First-principles data

compound; system; theory; distance between Al and As [Å]
gaseous Al(AsH3)⁺; singlet, cation of: (arsine)aluminium; ωB97X-D3(BJ); 2.830